{"compound": "Ca₂AgGa₅", "space_group": "Cmcm", "method": "hybrid DFT (HSE06)", "remark": "doubtful: it includes the strain energy of another functional's geometry", "formation energy per atom [eV/atom]": -0.39}